First-principles data

La on Hf's site next to a vacancy of O in monoclinic HfO2 in P21/c (charge 0, spin 1/2, on the O site with 3 Hf at a mean 2.08 Å, about C1 symmetry, nucleus: Hf with 6 O at 2.01 to 2.24 Å, 3.57 Å from the atom with the most spin) was studied in PBEsol on HSE06 geometries (remark: hardly checked against measurements for such a metal; the orbital term is left out, and may be large; the isotropic part lacks core polarization), where its Hf-177 isotropic HFCC equals 115 MHz and its dipolar ¹⁷⁷Hf hyperfine coupling constant T (A∥ = a_iso + 2T) equals 13.1 MHz.